Calculated properties

Y3InP [Pnma] was studied in r2SCAN+rVV10, where its number of electrons in occupied 4d states per Y atom equals 2.0, its Y 4d-band center vs. EF (occupied states) equals -1.87 eV, its number of electrons in occupied 5s states per In atom equals 1.2, its In 5s-band center vs. EF (occupied states) equals -5.41 eV, its number of electrons in occupied 5p states per In atom equals 2.6 and its In 5p-band center vs. EF (occupied states) equals -1.31 eV.

K2Sn(AsO4)2 [P-3] was studied in r2SCAN meta-GGA, where its number of electrons in occupied 3p states per K atom equals 6.0, its DOS-weighted average of E − E_VBM over occupied K 3p states equals -10.95 eV, its number of electrons in occupied 5s states per Sn atom equals 0.6, its DOS-weighted average of E − E_VBM over occupied Sn 5s states equals -6.98 eV, its number of electrons in occupied 5p states per Sn atom equals 0.9 and its DOS-weighted average of E − E_VBM over occupied Sn 5p states equals -4.48 eV.

Within r2SCAN meta-GGA, Fe3RhIr6 intermetallic [P2_1/m] is found to have a number of electrons in occupied 3d states per Fe atom of 6.5, a Fe 3d-band center vs. EF (occupied states) of -3.54 eV, a number of electrons in occupied 4d states per Rh atom of 8.2, a Rh 4d-band center vs. EF (occupied states) of -3.30 eV, a number of electrons in occupied 5d states per Ir atom of 7.9 and an Ir 5d-band center vs. EF (occupied states) of -3.57 eV.

the bismuth chromium titanium oxide BiCr2TiO8 [Cmmm] was studied in r2SCAN+U, where its number of electrons in occupied 3d states per Ti atom equals 1.8, its Ti 3d-band center vs. EF (occupied states) equals -4.16 eV, its number of electrons in occupied 2p states per O atom equals 4.9 and its O 2p-band center vs. EF (occupied states) equals -3.46 eV.

Within r2SCAN meta-GGA, PtGeSe [P21/c] is found to have a number of electrons in occupied 4p states per Se atom of 4.4 and a Se 4p-band center vs. EF (occupied states) of -4.08 eV.

CaLa2Ga3 intermetallic [P4/mmm] was studied in r2SCAN meta-GGA, where its number of electrons in occupied 4p states per Ga atom equals 2.2 and its Ga 4p-band center vs. EF (occupied states) equals -1.44 eV.

C4H4ClCuN2S [P-1] was studied in r2SCAN+rVV10, where its number of electrons in occupied 3d states per Cu atom equals 9.7, its DOS-weighted average of E − E_VBM over occupied Cu 3d states equals -1.15 eV, its number of electrons in occupied 2p states per C atom equals 2.3, its DOS-weighted average of E − E_VBM over occupied C 2p states equals -6.62 eV, its number of electrons in occupied 2p states per N atom equals 3.1 and its DOS-weighted average of E − E_VBM over occupied N 2p states equals -6.58 eV.

InSbSe2 [R-3m] was studied in r2SCAN+rVV10, where its number of electrons in occupied 5s states per In atom equals 1.7, its In 5s-band center vs. EF (occupied states) equals -4.04 eV, its number of electrons in occupied 5p states per In atom equals 1.2, its number of electrons in occupied 5s states per Sb atom equals 1.9, its Sb 5s-band center vs. EF (occupied states) equals -9.06 eV and its number of electrons in occupied 5p states per Sb atom equals 2.5.

C13H16ClNOS [P-1] was studied in r2SCAN+rVV10, where its number of electrons in occupied 2p states per N atom equals 2.8, its DOS-weighted average of E − E_VBM over occupied N 2p states equals -6.05 eV, its number of electrons in occupied 3p states per S atom equals 3.5, its DOS-weighted average of E − E_VBM over occupied S 3p states equals -3.65 eV, its number of electrons in occupied 3p states per Cl atom equals 5.7 and its DOS-weighted average of E − E_VBM over occupied Cl 3p states equals -0.37 eV.

Within r2SCAN meta-GGA, SrIr6Ge3Si [P-6m2] is found to have a number of electrons in occupied 3p states per Si atom of 2.7 and a Si 3p-band center vs. EF (occupied states) of -5.58 eV.

the calcium silver bromide CaAgBr4 [P2_1/c] was studied in r2SCAN+rVV10, where its number of electrons in occupied 4d states per Ag atom equals 9.6, its DOS-weighted average of E − E_VBM over occupied Ag 4d states equals -3.33 eV, its number of electrons in occupied 4p states per Br atom equals 5.5 and its DOS-weighted average of E − E_VBM over occupied Br 4p states equals -2.00 eV.

Within r2SCAN meta-GGA, Y6Ru5In intermetallic [Cmmm] is found to have a number of electrons in occupied 4d states per Y atom of 2.0, an Y 4d-band center vs. EF (occupied states) of -1.86 eV, a number of electrons in occupied 4d states per Ru atom of 7.5, a Ru 4d-band center vs. EF (occupied states) of -1.52 eV, a number of electrons in occupied 5s states per In atom of 1.1 and an In 5s-band center vs. EF (occupied states) of -6.06 eV.